First-principles data

crystal & symmetry & method & result \\
\hline
CaNi₂Sb₂ & P4/nmm, #129 & DFT-HSE06 & computed energy band gap 0.00 eV \\
Ru₃Pt & P6̄m2, #187 & DFT-r2SCAN & bare plasma frequency ωpl 6.93 eV; root-mean-square Fermi velocity 5.82 ×10⁵ m/s; bulk resistivity × electron mean free path 6.33 ×10⁻¹⁶ Ω m²; lowest free-carrier plasma energy 5.27 eV; maximum Drude plasma frequency 7.63 eV; figure of merit ρλ along the optimal transport axis 5.18 ×10⁻¹⁶ Ω m² \\
SrAgGa2Sn & Imm2 & DFT-r2SCAN & main component Vzz of the EFG tensor at Sn -6.16 ×10²¹ V/m²; asymmetry parameter of the electric field gradient at Sn 0.07 \\
La2MgCoSn & P4/mmm & DFT-r2SCAN & formation energy -0.35 eV/atom \\
Ca2Ni3AgSb4 & P-4m2 & DFT-r2SCAN & unscreened Drude plasma energy 3.85 eV; minimum unscreened plasma energy over polarizations 3.22 eV; lowest plasmon excitation energy 14.35 eV; −Re(ε)/Im(ε) at a wavelength of 633 nm 0.15; solar-weighted absorptance of an optically thick sample 45 %; daylight transmittance of a 10 nm film 49 % \\
La2SbN & P4/nmm & r2SCAN+rVV10 & number of electrons in occupied 5p states per Sb atom 3.9; Sb 5p-band center vs. EF (occupied states) -1.47 eV; number of electrons in occupied 2p states per N atom 3.9; N 2p-band center vs. EF (occupied states) -2.38 eV \\
C₈N₄S₃ & P2₁/c, #14 & r2SCAN+rVV10 shifted to the HSE06 gap & n(0) 2.04; electronic contribution to the dielectric constant 4.17; refractive index at a wavelength of 589 nm 2.21; birefringence Δn at long wavelengths 0.549; Δn at 589 nm 0.686; absorption threshold for vertical transitions at α = 1 μm⁻¹ 2.37 eV \\
Y2ScIn3 & P4/mmm & DFT-r2SCAN & average Y Bader charge 1.38 e; average Sc Bader charge 1.34 e; average In Bader charge -1.37 e \\
SrAg₂Ga₃ & Cmcm, #63 & DFT-r2SCAN & formation energy -0.27 eV/atom \\
La₈Ag₂Au & C2/m, #12 & DFT-r2SCAN & absorptive part of the interband relative permittivity at 3 eV 7.6; absorptive part of the interband relative permittivity at 5 eV 4.1 \\
AgTaTeO₆ & P3̄1c, #163 & DFT-r2SCAN & main component Vzz of the EFG tensor at Te 1.31 ×10²¹ V/m²; asymmetry parameter of the electric field gradient at Te 0.00; main component Vzz of the EFG tensor at O 9.15 ×10²¹ V/m²; asymmetry parameter of the electric field gradient at O 0.37; magnitude of e²qQ/h at the O site 5.66 MHz; highest pure quadrupole resonance frequency of oxygen 1.66 MHz \\
Sr₂ScWO₆ & P2₁/c, #14 & r2SCAN+U & average electron effective mass 0.89 mₑ \\
Mg5Ga2Sn2 & Cmce & DFT-r2SCAN & unscreened Drude plasma energy 4.88 eV; minimum unscreened plasma energy over polarizations 3.26 eV; lowest plasmon excitation energy 12.85 eV; −Re(ε)/Im(ε) at a wavelength of 633 nm 0.93; solar-weighted absorptance of an optically thick sample 24 %; daylight transmittance of a 10 nm film 17 % \\
Ba₂AuS₃ & Immm, #71 & r2SCAN+rVV10 & G-modulus 26.1 GPa; E-modulus 66.9 GPa; Poisson ratio 0.28; volumetric mass density 5.68 g cm⁻³; bulk modulus B 49.5 GPa; universal anisotropy 1.1 \\
CuAuF₅ & P1̄, #2 & DFT-r2SCAN & number of electrons in occupied 3d states per Cu atom 9.1; occupied Cu 3d band center relative to the valence band maximum -2.08 eV; number of electrons in occupied 5d states per Au atom 8.7; occupied Au 5d band center relative to the valence band maximum -3.77 eV; number of electrons in occupied 2p states per F atom 5.6; occupied F 2p band center relative to the valence band maximum -4.10 eV \\
YRuIn & P2₁/m, #11 & DFT-r2SCAN & electronic density of states at the Fermi level N(EF) 0.61 per eV per atom \\
LiPt & P6̄m2, #187 & DFT-r2SCAN & absorptive part of the interband relative permittivity at 0.5 eV 26; absorptive part of the interband relative permittivity at 0.75 eV 22; absorptive part of the interband relative permittivity at 1 eV 15; absorptive part of the interband relative permittivity at 1.25 eV 11; absorptive part of the interband relative permittivity at 1.5 eV 9.2; absorptive part of the interband relative permittivity at 2 eV 6.3 \\
Ta₄W₃Mo₄ & C2/m, #12 & DFT-r2SCAN & 450 nm reflectance 57 %; 550 nm reflectance 57 %; 633 nm reflectance 60 %; 650 nm reflectance 61 % \\
K₆RuF₁₂ & R3̄, #148 & DFT-r2SCAN & magnetic moment per atom 0.21 μB per atom \\
LaTc₄Ge₂ & Cmmm, #65 & DFT-r2SCAN & ⟨V_Bader⟩(La) 21.5 Å3; ⟨V_Bader⟩(Tc) 16.1 Å3; ⟨V_Bader⟩(Ge) 19.6 Å3 \\
Sr4Mg3Al5 & P63/mmc & DFT-r2SCAN & unscreened Drude plasma energy 2.90 eV; minimum unscreened plasma energy over polarizations 2.28 eV; lowest plasmon excitation energy 11.20 eV; −Re(ε)/Im(ε) at a wavelength of 633 nm 0.48; solar-weighted absorptance of an optically thick sample 34 %; daylight transmittance of a 10 nm film 25 % \\
CaScPt₂Al & I4̄m2, #119 & DFT-r2SCAN & atomic volume 20.4 Å^3/atom \\
YH₂Br & R3̄m, #166 & r2SCAN+rVV10 & in-plane (ab) hole effective mass 0.19 mₑ \\
MgAu6Zn & P4/mmm & DFT-r2SCAN & atomic volume 17.0 Å^3/atom \\